First-principles data

Task: estimate the PBEsol result for Fe2NiPtB4 (Pm).
Answer: ⟨dNN⟩ (Pt site, 7-fold coordination) 2.241 Å